Calculated properties

B2GP-PLYP-D3(BJ)//ωB97X-D3(BJ) gives dissociative ionization of gaseous ClCN into CN + Cl⁺ + 2 e⁻ by electron impact (parent molecule: cyanogen chloride) (remark: this method's mean absolute error is over its lab check's limit) a thermodynamic threshold energy at 0 K of 17.37 eV.
CCSD(T)//ωB97X-D3(BJ) predicts that the gas-phase dissociative electron attachment e⁻ + MoO2H → Mo(O)H⁻ + O (remark: not checked against measurements; some of this molecule's thresholds have a large triples correction; a ground state's spin is unsure) has a thermodynamic threshold energy at 0 K of 5.38 eV.
B2GP-PLYP-D3(BJ)//ωB97X-D3(BJ) predicts that the gas-phase dissociative electron attachment e⁻ + AsH2(OEt) → AsH2⁻ + OEt (remark: not checked against measurements; a structure keeps a stray imaginary mode) has a thermodynamic threshold energy at 0 K of 1.72 eV.
PBE0-D3(BJ)//ωB97X-D3(BJ) predicts that the gas-phase dissociative ionization e⁻ + GaEtCl → GaEt⁺ + Cl + 2 e⁻ (remark: not checked against measurements) has a thermodynamic threshold energy at 0 K of 10.38 eV.